DFT results

Crystal & Symmetry & System & Method & Remark & Result \\
\hline
hydroxylated monoclinic HfO2(-111), with 2.3 terminal OH and 2.3 bridging OH per nm² & - & band of the O-H stretch of hydrogen-bonded OH bonded to two Hf (one mode per cell) at the reacting site before the step O-H* + RuCp2 → O-Ru(C5H5)* + CpH, 1.3 nm² cell & rev-vdW-DF2 & such values missed their lab check in r2SCAN+rVV10 & harm. freq. 2972 1/cm \\
bare Mo(110) & - & band of the W-C stretch of C bonded to O and W (mixed with the skeletal bend at C bonded to O and W; 2 modes per cell) at the reacting site after the step W(CO)6 → W(CO)5* + CO*, 1.1 nm² cell & DFT-PBEsol & such values missed their lab check in r2SCAN+rVV10; the product may have lower forms & mean harmonic wavenumber weighted by IR intensity 429 1/cm \\
α-cristobalite SiO2(101) with 4.9 single silanols per nm² & - & band of the O-H stretch of weakly hydrogen-bonded OH bonded to Si (the 2nd highest in wavenumber of 3 such; one mode per cell) at the reacting site after the step Zr-O-H* + HfCl4 → Zr-O-HfCl3* + HCl (earlier: ZrCl4 binds at O-H and loses Cl as HCl, then H2O replaces the grafted group's Cl with OH, releasing HCl (three times)), 1.6 nm² cell & rev-vdW-DF2 & such values missed their lab check in r2SCAN+rVV10; the product may have lower forms & harm. freq. 3547 1/cm \\
2H-WSe2 & P63/mmc & Ta on W's site next to interstitial H, 2H polytype, at the measured lattice, charge 0, C2v symmetry, local vibrational mode: the highest of 3 & RPBE & - & harm. freq. 1397 1/cm \\
cubic Y$_2$O$_3$ & - & complex formed by an Al substitutional on Y and a Ge substitutional on Y (AlY–GeY), charge -1, C1 symmetry, local vibrational mode: the 2nd highest of 3 found about its light atoms, mainly a stretch of O-Al & DFT-r2SCAN & its lab check passed, but had no case like this & harm. freq. 660 1/cm \\
monoclinic ZrO$_2$ & P2$_1$/c & complex formed by an Al substitutional on Zr and a Si substitutional on Zr (AlZr–SiZr), charge -1, C1 symmetry, local vibrational mode: the 2nd highest of 3 & DFT-r2SCAN & its lab check passed, but had no case like this & harm. freq. 875 1/cm; harmonic wavenumber for a supercell of 72 lattice sites with single-k-point sampling 886 1/cm; ω$_{harm}$ (defect ²⁸Si → ³⁰Si) 865 1/cm \\
bare (111)-oriented Ir & - & band of the skeletal bend at CH bonded to two C and Ru (the lower in wavenumber of 2 such; 3 modes per cell) at the reacting site after the step Ru(EtCp)2 → C14H17Ru* + H* (Ru(EtCp)2 dissociates at a C-H bond of an ethyl's CH3), 1.0 nm² surface cell & rev-vdW-DF2 & such values missed their lab check in r2SCAN+rVV10; the product may have lower forms & mean harmonic wavenumber weighted by IR intensity 579 1/cm \\
HfZrO$_4$ & Pc & complex formed by a C substitutional on O and a Sr substitutional on Hf (CO–SrHf), polar orthorhombic phase, Hf and Zr in alternate (001) planes, charge -1, at a 3-fold site of O, C1 symmetry, local vibrational mode: the 2nd highest of 2, an asymmetric Hf-C-Zr stretch & DFT-r2SCAN & its lab check passed, but had no case like this; may lie within the host's longitudinal optical band & harm. freq. 796 1/cm \\